1. YAG (Y3Al5O12) (Ia-3d), Co on Y's site: r2SCAN (remark: this charge state isn't settled) Bader charge on Co for defect charge state q = +3 1.70 e, Bader charge on Co for defect charge state q = +2 1.69 e, Bader charge on Co for defect charge state q = +1 1.73 e
2. Al8SbAs7 (F-43m), interstitial Co, an ordered alloy: r2SCAN (remark: this charge state isn't settled) Bader charge on Co for defect charge state q = 0 -0.39 e